Relaxed structures from a DFT study of B at the Σ5 (001) twist grain boundary in bcc W

They can include metastable forms and reference structures, such as a clean host or a free molecule. Learned potentials proposed many of the starting structures, and made any amorphous part.

A slab (BW164), relaxed in r2SCAN with the first 22 atoms held:
165
Lattice="10.0212 0 0 0 10.0212 0 0 0 38.53" pbc="T T F"
W 4.867 0.544 17.284
W 7.151 4.48 17.288
W 9.877 5.554 17.284
W 2.14 9.491 17.288
W 7.722 1.467 17.585
W 4.299 3.555 17.586
W 2.711 6.477 17.585
W 9.309 8.565 17.586
W 0.421 1.288 18.231
W 1.569 3.736 18.226
W 5.432 6.299 18.231
W 6.58 8.746 18.226
W 2.915 1.595 19.221
W 9.099 3.406 19.24
W 7.926 6.605 19.221
W 4.088 8.417 19.24
W 8.507 0.003 19.715
W 5.576 1.075 19.713
W 6.417 3.941 19.711
W 3.496 5.013 19.715
W 0.565 6.086 19.713
W 1.407 8.952 19.711
W 9.975 0.458 6.527
W 6.155 2.666 6.49
W 9.011 3.4 6.52
W 2.02 4.636 6.514
W 4.862 5.362 6.487
W 1.051 7.568 6.526
W 4.159 8.4 6.503
W 6.867 9.648 6.502
W 5 0.515 7.913
W 8.014 1.498 7.928
W 1.002 2.498 7.889
W 3.993 3.494 7.935
W 7.032 4.534 7.932
W 0.003 5.529 7.891
W 3.009 6.529 7.931
W 6.024 7.512 7.914
W 9.011 8.525 7.887
W 2.014 9.524 7.885
W 0.002 0.488 9.513
W 2.996 1.507 9.502
W 6.016 2.525 9.516
W 9.034 3.507 9.516
W 1.986 4.521 9.509
W 5.01 5.5 9.516
W 8.029 6.523 9.501
W 1.001 7.537 9.513
W 4.024 8.526 9.523
W 6.997 9.524 9.516
W 5.001 0.505 11.089
W 8.014 1.51 11.088
W 1.007 2.508 11.088
W 4.006 3.504 11.094
W 7.019 4.522 11.094
W 10.011 5.518 11.087
W 3.003 6.52 11.089
W 6.017 7.521 11.091
W 9.018 8.518 11.085
W 2.007 9.529 11.085
W 0.003 0.503 12.659
W 3 1.51 12.68
W 6.01 2.51 12.66
W 9.021 3.512 12.68
W 2.001 4.519 12.659
W 5.013 5.513 12.66
W 8.013 6.522 12.68
W 0.998 7.521 12.659
W 4.011 8.523 12.682
W 7.011 9.529 12.661
W 4.981 0.501 14.245
W 8.015 1.521 14.246
W 0.999 2.509 14.241
W 4.006 3.503 14.246
W 7.044 4.52 14.247
W 9.992 5.512 14.245
W 3.004 6.532 14.246
W 6.01 7.52 14.242
W 9.017 8.514 14.244
W 2.032 9.531 14.245
W 9.985 0.459 15.768
W 6.01 2.511 15.754
W 2.033 4.562 15.767
W 4.974 5.469 15.768
W 0.999 7.522 15.754
W 7.043 9.574 15.767
W 2.9 1.616 15.91
W 9.118 3.403 15.914
W 7.911 6.628 15.911
W 4.107 8.413 15.915
W 0.501 1.058 21.129
W 1.478 3.962 21.13
W 5.512 6.07 21.126
W 6.489 8.974 21.134
W 7.532 2.017 21.21
W 4.467 3.002 21.21
W 2.52 7.029 21.209
W 9.477 8.013 21.21
W 3.494 0.005 21.283
W 8.505 5.016 21.283
W 2.486 2.007 22.741
W 9.512 3.012 22.736
W 7.497 7.019 22.738
W 4.5 8.023 22.739
W 8.506 0.003 22.782
W 5.518 1.005 22.789
W 6.481 4.018 22.79
W 3.495 5.014 22.776
W 0.506 6.016 22.792
W 1.47 9.027 22.788
W 0.484 1.014 24.345
W 1.491 4.008 24.343
W 5.497 6.026 24.341
W 6.502 9.019 24.344
W 3.494 0.005 24.375
W 7.506 2.008 24.358
W 4.493 3.014 24.358
W 8.506 5.015 24.374
W 2.494 7.02 24.357
W 9.503 8.024 24.358
W 8.502 0.006 25.945
W 5.502 1.003 25.939
W 2.489 2.007 25.923
W 9.507 3.012 25.925
W 6.5 4.012 25.936
W 3.489 5.018 25.919
W 0.492 6.016 25.941
W 7.501 7.021 25.922
W 4.499 8.023 25.928
W 1.49 9.028 25.933
W 0.475 1.012 27.515
W 7.504 2.005 27.506
W 4.502 2.989 27.517
W 1.481 4.01 27.5
W 8.517 5.009 27.515
W 5.495 6.037 27.504
W 2.483 7.031 27.51
W 9.507 8.027 27.521
W 6.51 9.034 27.503
W 3.505 10.019 27.52
W 3.486 4.992 29.013
W 5.517 1.004 29.129
W 2.484 2.003 29.078
W 9.503 3.018 29.118
W 6.501 4.031 29.079
W 0.504 6.031 29.133
W 7.499 7.019 29.073
W 4.491 8.013 29.12
W 1.497 9.039 29.083
W 8.497 0 29.151
W 7.463 2.159 30.606
W 1.569 4.001 30.639
W 6.539 8.892 30.598
W 3.439 0.045 30.663
W 0.539 0.98 30.673
W 4.488 3.038 30.718
W 8.445 5.069 30.668
W 5.46 5.964 30.693
W 2.51 6.987 30.679
W 9.529 8.025 30.697
B 3.449 5.045 31.356
W 2.516 2.005 32.036
W 6.47 4.033 32.048
W 7.541 6.999 32.032
W 1.481 9.054 32.028

A slab (W164), relaxed in r2SCAN with the first 22 atoms held:
164
Lattice="10.0212 0 0 0 10.0212 0 0 0 38.53" pbc="T T F"
W 4.867 0.544 17.284
W 7.151 4.48 17.288
W 9.877 5.554 17.284
W 2.14 9.491 17.288
W 7.722 1.467 17.585
W 4.299 3.555 17.586
W 2.711 6.477 17.585
W 9.309 8.565 17.586
W 0.421 1.288 18.231
W 1.569 3.736 18.226
W 5.432 6.299 18.231
W 6.58 8.746 18.226
W 2.915 1.595 19.221
W 9.099 3.406 19.24
W 7.926 6.605 19.221
W 4.088 8.417 19.24
W 8.507 0.003 19.715
W 5.576 1.075 19.713
W 6.417 3.941 19.711
W 3.496 5.013 19.715
W 0.565 6.086 19.713
W 1.407 8.952 19.711
W 9.978 0.461 6.527
W 6.154 2.667 6.49
W 9.012 3.399 6.52
W 2.022 4.636 6.513
W 4.861 5.361 6.486
W 1.049 7.565 6.526
W 4.161 8.4 6.503
W 6.865 9.648 6.501
W 5 0.514 7.913
W 8.014 1.498 7.928
W 1.002 2.498 7.889
W 3.993 3.494 7.935
W 7.032 4.533 7.932
W 0.003 5.529 7.891
W 3.009 6.529 7.931
W 6.024 7.512 7.914
W 9.011 8.526 7.886
W 2.014 9.523 7.884
W 0.002 0.488 9.512
W 2.996 1.507 9.502
W 6.016 2.524 9.516
W 9.034 3.507 9.515
W 1.986 4.521 9.509
W 5.01 5.5 9.516
W 8.029 6.523 9.501
W 1.001 7.536 9.512
W 4.024 8.525 9.523
W 6.997 9.524 9.516
W 5.001 0.505 11.089
W 8.014 1.51 11.088
W 1.007 2.507 11.088
W 4.006 3.504 11.094
W 7.019 4.522 11.094
W 10.011 5.518 11.087
W 3.003 6.52 11.089
W 6.017 7.521 11.091
W 9.018 8.518 11.085
W 2.007 9.529 11.084
W 0.003 0.503 12.659
W 3 1.51 12.679
W 6.009 2.51 12.659
W 9.021 3.512 12.68
W 2.001 4.519 12.659
W 5.013 5.513 12.66
W 8.013 6.522 12.68
W 0.998 7.521 12.659
W 4.011 8.523 12.682
W 7.011 9.529 12.661
W 4.981 0.501 14.245
W 8.015 1.521 14.246
W 0.998 2.509 14.241
W 4.006 3.503 14.246
W 7.044 4.52 14.247
W 9.992 5.512 14.245
W 3.004 6.532 14.246
W 6.01 7.52 14.242
W 9.017 8.514 14.244
W 2.032 9.531 14.245
W 9.985 0.459 15.768
W 6.009 2.511 15.754
W 2.032 4.562 15.767
W 4.974 5.469 15.768
W 0.999 7.522 15.754
W 7.043 9.573 15.767
W 2.9 1.616 15.91
W 9.118 3.403 15.914
W 7.911 6.628 15.911
W 4.107 8.413 15.915
W 0.501 1.059 21.128
W 1.478 3.962 21.132
W 5.512 6.069 21.128
W 6.489 8.973 21.132
W 7.531 2.018 21.209
W 4.466 3.001 21.21
W 2.521 7.029 21.209
W 9.477 8.012 21.21
W 3.494 0.005 21.283
W 8.504 5.015 21.283
W 2.486 2.007 22.739
W 9.511 3.012 22.738
W 7.496 7.018 22.739
W 4.5 8.023 22.738
W 8.505 0.003 22.78
W 5.516 1.005 22.791
W 6.48 4.017 22.788
W 3.494 5.014 22.78
W 0.506 6.016 22.791
W 1.47 9.027 22.788
W 0.485 1.015 24.342
W 1.491 4.008 24.343
W 5.495 6.025 24.342
W 6.502 9.018 24.343
W 3.494 0.005 24.374
W 7.505 2.008 24.356
W 4.492 3.014 24.358
W 8.505 5.015 24.374
W 2.494 7.018 24.356
W 9.502 8.024 24.358
W 8.5 0.007 25.937
W 5.503 1.004 25.941
W 2.488 2.01 25.922
W 9.507 3.011 25.927
W 6.499 4.014 25.934
W 3.49 5.018 25.937
W 0.492 6.015 25.941
W 7.498 7.021 25.922
W 4.497 8.022 25.927
W 1.488 9.024 25.935
W 0.471 1.016 27.503
W 7.496 2.008 27.499
W 4.494 3.011 27.52
W 1.496 4.019 27.499
W 8.518 5.009 27.512
W 5.481 6.027 27.503
W 2.485 7.018 27.499
W 9.504 8.022 27.52
W 6.506 9.03 27.499
W 3.508 10.02 27.513
W 5.512 1.016 29.138
W 2.482 2.003 29.074
W 9.506 3.013 29.117
W 6.507 4.021 29.076
W 3.479 5.009 29.136
W 0.501 6.027 29.138
W 7.492 7.013 29.074
W 4.495 8.024 29.117
W 1.496 9.032 29.077
W 8.489 10.02 29.136
W 7.469 2.143 30.594
W 1.519 3.886 30.594
W 2.459 7.153 30.593
W 6.53 8.896 30.595
W 3.45 0.061 30.661
W 0.53 0.954 30.658
W 4.495 3.013 30.702
W 8.461 5.071 30.661
W 5.54 5.965 30.657
W 9.503 8.023 30.702
W 2.521 1.989 32.034
W 6.468 4.042 32.036
W 7.53 6.997 32.035
W 1.456 9.05 32.035
